Simulation summary

MnCoPtNi [Pmmm, no. 47] by SevenNet-0 (machine-learned potential) -> bulk modulus 104 GPa
Li2CuIn [Fm-3m, no. 225] by PBEsol -> bulk modulus 46 GPa
zinc-blende GaSb [F-43m] by PBE -> bulk modulus 45 GPa [lab value: bulk modulus 57.92 GPa]
In2GaSb3 [P3m1, no. 156] by PET-OMat-S (machine-learned potential) -> bulk modulus 38 GPa
PbBi2ZrO6 [R3] by MACE-MPA-0+D3(BJ) (machine-learned potential) -> bulk modulus 75 GPa
ScP [Fm-3m, no. 225] by LDA -> bulk modulus 111 GPa
BaMoO2S [P4/mmm] by MACE-MPA-0 (machine-learned potential) -> bulk modulus 90 GPa
Ba2CaTi3O9 [P-3m1, no. 164] by MACE-MPA-0+D3(BJ) (machine-learned potential) -> bulk modulus 183 GPa
LiGa3 [Pm-3m, no. 221] by PBEsol -> bulk modulus 56 GPa
WMnZnAl9 [P-6m2] by SevenNet-0 (machine-learned potential) -> bulk modulus 94 GPa
Cu3PO4F3 [R3, no. 146] by MACE-MPA-0 (machine-learned potential) -> bulk modulus 31 GPa
CdSiTe2 [P-6m2, no. 187] by LDA -> bulk modulus 42 GPa
Co2PdNi [Pmmm, no. 47] by PET-OMat-S (machine-learned potential) -> bulk modulus 177 GPa
PdFe [R-3m, no. 166] by MACE-MPA-0 (machine-learned potential) -> bulk modulus 164 GPa
Co2PdNi3 [P3m1, no. 156] by PET-OMat-S (machine-learned potential) -> bulk modulus 186 GPa
zinc-blende CdS [F-43m, no. 216] by PBEsol -> bulk modulus 61 GPa [lab value: CdS (P63mc): bulk modulus 59 GPa]
CuAu-ordered Ga2PAs, on the lattice of Al2PAs by LDA -> bulk modulus 78 GPa
Sn5STe4 [I4/mmm, no. 139] by PET-OMAD-S (machine-learned potential) -> bulk modulus 44 GPa
SnSi9C2 [Cm, no. 8] by PET-OMat-S (machine-learned potential) -> bulk modulus 99 GPa
ScBiFe2O6 [R3, no. 146] by MACE-MPA-0 (machine-learned potential) -> bulk modulus 132 GPa
LiBr [Fm-3m, no. 225], on the lattice of LiCl by PET-MAD-S 1.6 (machine-learned potential) -> bulk modulus 63 GPa [lab value: unstrained LiBr (rocksalt, Fm-3m): bulk modulus 23.8 GPa (293 K)]
B2NP [P-6m2, no. 187] by GFN1-xTB (tight binding) (remark: doubtful: it relaxed to a cell whose proportions differ from the given one's by over 8%) -> bulk modulus 108 GPa
CuZnO2 [P3m1, no. 156] by SevenNet-0 (machine-learned potential) -> bulk modulus 126 GPa
fluorite-type PtAl2 [Fm-3m] by PBEsol -> bulk modulus 138 GPa
Cu2HgSnSe4 [I-4, no. 82] by SevenNet-l3i5 (machine-learned potential) -> bulk modulus 53 GPa
InGaSb2 [P3m1, no. 156] by PBE -> bulk modulus 40 GPa
ZnCuTe2 [P4/mmm, no. 123] by MACE-MPA-0 (machine-learned potential) -> bulk modulus 55 GPa
Fe4Co3Ni [P4/mmm, no. 123] by EAM (force field) -> bulk modulus 172 GPa
HgZn3S2Te2 [P3m1] by PET-OMAD-S (machine-learned potential) -> bulk modulus 53 GPa
SnPtTe4 [P-3m1] by PBE+D3(BJ) -> bulk modulus 60 GPa
Pb2HfTiO6 [P4mm] by PBEsol -> bulk modulus 130 GPa
Zr3N4 [Fd-3m] by PBE -> bulk modulus 204 GPa [lab value: Zr3N4 (cubic, I-43d): bulk modulus 224 GPa]